Computed values

A Ga atom (bonded to 5 O; to 4 O without the defect; 2.69 Å from the defect) at an O vacancy (charge 0; the missing O was bonded to 1 Ga and 2 Zn; nearest metals Ga at 1.5 Å, Zn at 1.7 Å, Zn at 1.9 Å, Ga at 2.7 Å and Ga at 2.7 Å) in non-crystalline InGaZnO4 formed by cooling at 270 kelvin per picosecond was studied in r²SCAN (remark: such values missed their lab check; a learned potential made the glass; includes a lasting rearrangement of the glass), where its C_Q (e²qQ/h) of ⁷¹Ga equals -25.1 MHz and its asymmetry parameter of the nuclear quadrupole interaction equals 0.78.